Simulation summary

When Gd2TeS2 [P-3m1] is calculated with r2SCAN+rVV10, the rms thermal displacement of Gd atoms parallel to c at 298 K is 0.094 angstrom, the 298 K rms displacement ⟨u_⊥c²⟩^(1/2) of gadolinium atoms is 0.093 angstrom, the rms thermal displacement of Te atoms parallel to c at 298 K is 0.086 angstrom, the 298 K rms displacement ⟨u_⊥c²⟩^(1/2) of tellurium atoms is 0.099 angstrom, the rms thermal displacement of S atoms parallel to c at 298 K is 0.093 angstrom and the 298 K rms displacement ⟨u_⊥c²⟩^(1/2) of sulfur atoms is 0.094 angstrom.
When Na2PdF4 [P21/c] is calculated with DFT (r2SCAN), the F a-axis RMS displacement at 298 K is 0.138 angstrom, the root-mean-square displacement of fluorine atoms along b at 298 K is 0.115 angstrom and the rms thermal displacement of F atoms parallel to c at 298 K is 0.134 angstrom.
We ran DFT (r2SCAN) on TiGe2O6 [C2/c] and found that its Ti a-axis RMS displacement at 298 K is 0.070 angstrom, its root-mean-square displacement of titanium atoms along b at 298 K is 0.071 angstrom, its rms thermal displacement of Ti atoms parallel to c at 298 K is 0.077 angstrom, its Ge a-axis RMS displacement at 298 K is 0.072 angstrom, its root-mean-square displacement of germanium atoms along b at 298 K is 0.091 angstrom and its rms thermal displacement of Ge atoms parallel to c at 298 K is 0.072 angstrom.
When chalcopyrite CuInSe2 [I-42d] is calculated with DFT (r2SCAN), the rms thermal displacement of Cu atoms parallel to c at 298 K is 0.133 angstrom, the 298 K rms displacement ⟨u_⊥c²⟩^(1/2) of copper atoms is 0.139 angstrom, the rms thermal displacement of In atoms parallel to c at 298 K is 0.110 angstrom, the 298 K rms displacement ⟨u_⊥c²⟩^(1/2) of indium atoms is 0.111 angstrom, the rms thermal displacement of Se atoms parallel to c at 298 K is 0.106 angstrom and the 298 K rms displacement ⟨u_⊥c²⟩^(1/2) of selenium atoms is 0.105 angstrom.
We ran r2SCAN+U on BaNiIrO6 [P312] and found that its rms thermal displacement of O atoms parallel to c at 298 K is 0.104 angstrom and its 298 K rms displacement ⟨u_⊥c²⟩^(1/2) of oxygen atoms is 0.093 angstrom.
We ran DFT (r2SCAN) on Ac2(CN2)S2 [C2/m] and found that its N a-axis RMS displacement at 298 K is 0.086 angstrom, its root-mean-square displacement of nitrogen atoms along b at 298 K is 0.112 angstrom, its rms thermal displacement of N atoms parallel to c at 298 K is 0.103 angstrom, its S a-axis RMS displacement at 298 K is 0.087 angstrom, its root-mean-square displacement of sulfur atoms along b at 298 K is 0.103 angstrom and its rms thermal displacement of S atoms parallel to c at 298 K is 0.102 angstrom.
When Ba3Al2P4 [Pnma] is calculated with r2SCAN+rVV10, the Ba a-axis RMS displacement at 298 K is 0.109 angstrom, the root-mean-square displacement of barium atoms along b at 298 K is 0.110 angstrom, the rms thermal displacement of Ba atoms parallel to c at 298 K is 0.104 angstrom, the Al a-axis RMS displacement at 298 K is 0.094 angstrom, the root-mean-square displacement of aluminum atoms along b at 298 K is 0.089 angstrom and the rms thermal displacement of Al atoms parallel to c at 298 K is 0.092 angstrom.
We ran r2SCAN+U on MgMnTeO6 [P312] and found that its rms thermal displacement of O atoms parallel to c at 298 K is 0.074 angstrom and its 298 K rms displacement ⟨u_⊥c²⟩^(1/2) of oxygen atoms is 0.070 angstrom.
We ran DFT (r2SCAN) on Y2ZrS5 [Pnma] and found that its Y a-axis RMS displacement at 298 K is 0.085 angstrom, its root-mean-square displacement of yttrium atoms along b at 298 K is 0.078 angstrom, its rms thermal displacement of Y atoms parallel to c at 298 K is 0.082 angstrom, its Zr a-axis RMS displacement at 298 K is 0.077 angstrom, its root-mean-square displacement of zirconium atoms along b at 298 K is 0.072 angstrom and its rms thermal displacement of Zr atoms parallel to c at 298 K is 0.071 angstrom.
We ran r2SCAN+U on BaMnTeO6 [P312] and found that its rms thermal displacement of Ba atoms parallel to c at 298 K is 0.075 angstrom, its 298 K rms displacement ⟨u_⊥c²⟩^(1/2) of barium atoms is 0.099 angstrom, its rms thermal displacement of Mn atoms parallel to c at 298 K is 0.079 angstrom, its 298 K rms displacement ⟨u_⊥c²⟩^(1/2) of manganese atoms is 0.062 angstrom, its rms thermal displacement of Te atoms parallel to c at 298 K is 0.074 angstrom and its 298 K rms displacement ⟨u_⊥c²⟩^(1/2) of tellurium atoms is 0.060 angstrom.
We ran DFT (r2SCAN) on ScHf5N6 [C2/m] and found that its Sc a-axis RMS displacement at 298 K is 0.057 angstrom, its root-mean-square displacement of scandium atoms along b at 298 K is 0.057 angstrom, its rms thermal displacement of Sc atoms parallel to c at 298 K is 0.056 angstrom, its Hf a-axis RMS displacement at 298 K is 0.053 angstrom, its root-mean-square displacement of hafnium atoms along b at 298 K is 0.052 angstrom and its rms thermal displacement of Hf atoms parallel to c at 298 K is 0.052 angstrom.
We ran r2SCAN+U on pyroxene NaGe2VO6 and found that its Na a-axis RMS displacement at 298 K is 0.123 angstrom, its root-mean-square displacement of sodium atoms along b at 298 K is 0.100 angstrom, its rms thermal displacement of Na atoms parallel to c at 298 K is 0.112 angstrom, its Ge a-axis RMS displacement at 298 K is 0.063 angstrom, its root-mean-square displacement of germanium atoms along b at 298 K is 0.069 angstrom and its rms thermal displacement of Ge atoms parallel to c at 298 K is 0.067 angstrom.
We ran DFT (r2SCAN) on YRuSi [Pnma] and found that its Si a-axis RMS displacement at 298 K is 0.069 angstrom, its root-mean-square displacement of silicon atoms along b at 298 K is 0.071 angstrom and its rms thermal displacement of Si atoms parallel to c at 298 K is 0.084 angstrom.
When La3InO6 [Cmc21] is calculated with DFT (r2SCAN), the O a-axis RMS displacement at 298 K is 0.096 angstrom, the root-mean-square displacement of oxygen atoms along b at 298 K is 0.090 angstrom and the rms thermal displacement of O atoms parallel to c at 298 K is 0.087 angstrom.
We ran DFT (r2SCAN) on Cu2MgF6 [Pnnm] and found that its Cu a-axis RMS displacement at 298 K is 0.101 angstrom, its root-mean-square displacement of copper atoms along b at 298 K is 0.093 angstrom, its rms thermal displacement of Cu atoms parallel to c at 298 K is 0.078 angstrom, its Mg a-axis RMS displacement at 298 K is 0.106 angstrom, its root-mean-square displacement of magnesium atoms along b at 298 K is 0.088 angstrom and its rms thermal displacement of Mg atoms parallel to c at 298 K is 0.083 angstrom.
We ran DFT (r2SCAN) on Ag2AuAlF6 [C2/m] and found that its Al a-axis RMS displacement at 298 K is 0.091 angstrom, its root-mean-square displacement of aluminum atoms along b at 298 K is 0.111 angstrom, its rms thermal displacement of Al atoms parallel to c at 298 K is 0.105 angstrom, its F a-axis RMS displacement at 298 K is 0.123 angstrom, its root-mean-square displacement of fluorine atoms along b at 298 K is 0.164 angstrom and its rms thermal displacement of F atoms parallel to c at 298 K is 0.148 angstrom.
We ran r2SCAN+U on InCr(BO3)2 [R-3] and found that its rms thermal displacement of In atoms parallel to c at 298 K is 0.060 angstrom, its 298 K rms displacement ⟨u_⊥c²⟩^(1/2) of indium atoms is 0.059 angstrom, its rms thermal displacement of Cr atoms parallel to c at 298 K is 0.057 angstrom, its 298 K rms displacement ⟨u_⊥c²⟩^(1/2) of chromium atoms is 0.052 angstrom, its rms thermal displacement of B atoms parallel to c at 298 K is 0.071 angstrom and its 298 K rms displacement ⟨u_⊥c²⟩^(1/2) of boron atoms is 0.060 angstrom.
When Ca2CdAs2 [Cmc21] is calculated with r2SCAN+rVV10, the Ca a-axis RMS displacement at 298 K is 0.101 angstrom, the root-mean-square displacement of calcium atoms along b at 298 K is 0.112 angstrom, the rms thermal displacement of Ca atoms parallel to c at 298 K is 0.126 angstrom, the Cd a-axis RMS displacement at 298 K is 0.093 angstrom, the root-mean-square displacement of cadmium atoms along b at 298 K is 0.106 angstrom and the rms thermal displacement of Cd atoms parallel to c at 298 K is 0.115 angstrom.
We ran r2SCAN+rVV10 on CH4LiN3 (lithium guanidinate) [P21/c] and found that its Li a-axis RMS displacement at 298 K is 0.130 angstrom, its root-mean-square displacement of lithium atoms along b at 298 K is 0.130 angstrom, its rms thermal displacement of Li atoms parallel to c at 298 K is 0.124 angstrom, its C a-axis RMS displacement at 298 K is 0.105 angstrom, its root-mean-square displacement of carbon atoms along b at 298 K is 0.109 angstrom and its rms thermal displacement of C atoms parallel to c at 298 K is 0.098 angstrom.
When ordered Sr0.5Ca0.5GaN [P4mm] is calculated with DFT (r2SCAN), the rms thermal displacement of Sr atoms parallel to c at 298 K is 0.079 angstrom, the 298 K rms displacement ⟨u_⊥c²⟩^(1/2) of strontium atoms is 0.078 angstrom, the rms thermal displacement of Ca atoms parallel to c at 298 K is 0.089 angstrom, the 298 K rms displacement ⟨u_⊥c²⟩^(1/2) of calcium atoms is 0.093 angstrom, the rms thermal displacement of Ga atoms parallel to c at 298 K is 0.072 angstrom and the 298 K rms displacement ⟨u_⊥c²⟩^(1/2) of gallium atoms is 0.118 angstrom.
When V4Al23 [P63/mmc] is calculated with DFT (r2SCAN), the rms thermal displacement of V atoms parallel to c at 298 K is 0.059 angstrom, the 298 K rms displacement ⟨u_⊥c²⟩^(1/2) of vanadium atoms is 0.061 angstrom, the rms thermal displacement of Al atoms parallel to c at 298 K is 0.082 angstrom and the 298 K rms displacement ⟨u_⊥c²⟩^(1/2) of aluminum atoms is 0.086 angstrom.
When Gd4Al4O11 [Pm] is calculated with DFT (r2SCAN), the Gd a-axis RMS displacement at 298 K is 0.065 angstrom, the root-mean-square displacement of gadolinium atoms along b at 298 K is 0.062 angstrom, the rms thermal displacement of Gd atoms parallel to c at 298 K is 0.067 angstrom, the Al a-axis RMS displacement at 298 K is 0.056 angstrom, the root-mean-square displacement of aluminum atoms along b at 298 K is 0.061 angstrom and the rms thermal displacement of Al atoms parallel to c at 298 K is 0.057 angstrom.
We ran DFT (r2SCAN) on Ga3AlO6 [P-1] and found that its Ga a-axis RMS displacement at 298 K is 0.059 angstrom, its root-mean-square displacement of gallium atoms along b at 298 K is 0.064 angstrom, its rms thermal displacement of Ga atoms parallel to c at 298 K is 0.061 angstrom, its Al a-axis RMS displacement at 298 K is 0.060 angstrom, its root-mean-square displacement of aluminum atoms along b at 298 K is 0.062 angstrom and its rms thermal displacement of Al atoms parallel to c at 298 K is 0.064 angstrom.
We ran r2SCAN+U on NaSmCoWO6 [P21] and found that its Co a-axis RMS displacement at 298 K is 0.069 angstrom, its root-mean-square displacement of cobalt atoms along b at 298 K is 0.071 angstrom, its rms thermal displacement of Co atoms parallel to c at 298 K is 0.068 angstrom, its W a-axis RMS displacement at 298 K is 0.059 angstrom, its root-mean-square displacement of tungsten atoms along b at 298 K is 0.059 angstrom and its rms thermal displacement of W atoms parallel to c at 298 K is 0.058 angstrom.
We ran r2SCAN+rVV10 on BaMgBiF [P4/nmm] and found that its rms thermal displacement of F atoms parallel to c at 298 K is 0.124 angstrom and its 298 K rms displacement ⟨u_⊥c²⟩^(1/2) of fluorine atoms is 0.118 angstrom.
When BaAl2Te4 [P4/nbm] is calculated with r2SCAN+rVV10, the rms thermal displacement of Ba atoms parallel to c at 298 K is 0.152 angstrom, the 298 K rms displacement ⟨u_⊥c²⟩^(1/2) of barium atoms is 0.119 angstrom, the rms thermal displacement of Al atoms parallel to c at 298 K is 0.099 angstrom, the 298 K rms displacement ⟨u_⊥c²⟩^(1/2) of aluminum atoms is 0.124 angstrom, the rms thermal displacement of Te atoms parallel to c at 298 K is 0.110 angstrom and the 298 K rms displacement ⟨u_⊥c²⟩^(1/2) of tellurium atoms is 0.122 angstrom.
When Ca2BiAlO6 [P21/c] is calculated with DFT (r2SCAN), the Al a-axis RMS displacement at 298 K is 0.064 angstrom, the root-mean-square displacement of aluminum atoms along b at 298 K is 0.063 angstrom, the rms thermal displacement of Al atoms parallel to c at 298 K is 0.061 angstrom, the O a-axis RMS displacement at 298 K is 0.079 angstrom, the root-mean-square displacement of oxygen atoms along b at 298 K is 0.080 angstrom and the rms thermal displacement of O atoms parallel to c at 298 K is 0.080 angstrom.
When UVO5 [Pbcm] is calculated with r2SCAN+U, the O a-axis RMS displacement at 298 K is 0.100 angstrom, the root-mean-square displacement of oxygen atoms along b at 298 K is 0.091 angstrom and the rms thermal displacement of O atoms parallel to c at 298 K is 0.095 angstrom.
When Ca2SnIrO6 [P21/c] is calculated with DFT (r2SCAN), the Ca a-axis RMS displacement at 298 K is 0.080 angstrom, the root-mean-square displacement of calcium atoms along b at 298 K is 0.075 angstrom, the rms thermal displacement of Ca atoms parallel to c at 298 K is 0.085 angstrom, the Sn a-axis RMS displacement at 298 K is 0.058 angstrom, the root-mean-square displacement of tin atoms along b at 298 K is 0.056 angstrom and the rms thermal displacement of Sn atoms parallel to c at 298 K is 0.058 angstrom.
When V3S [P42/nbc] is calculated with DFT (r2SCAN), the rms thermal displacement of V atoms parallel to c at 298 K is 0.063 angstrom, the 298 K rms displacement ⟨u_⊥c²⟩^(1/2) of vanadium atoms is 0.065 angstrom, the rms thermal displacement of S atoms parallel to c at 298 K is 0.063 angstrom and the 298 K rms displacement ⟨u_⊥c²⟩^(1/2) of sulfur atoms is 0.070 angstrom.
We ran DFT (r2SCAN) on Ca(N3)2 [Fddd] and found that its Ca a-axis RMS displacement at 298 K is 0.091 angstrom, its root-mean-square displacement of calcium atoms along b at 298 K is 0.090 angstrom, its rms thermal displacement of Ca atoms parallel to c at 298 K is 0.107 angstrom, its N a-axis RMS displacement at 298 K is 0.107 angstrom, its root-mean-square displacement of nitrogen atoms along b at 298 K is 0.116 angstrom and its rms thermal displacement of N atoms parallel to c at 298 K is 0.133 angstrom.
We ran r2SCAN+rVV10 on PbInBr3 [P21/m] and found that its Br a-axis RMS displacement at 298 K is 0.193 angstrom, its root-mean-square displacement of bromine atoms along b at 298 K is 0.171 angstrom and its rms thermal displacement of Br atoms parallel to c at 298 K is 0.196 angstrom.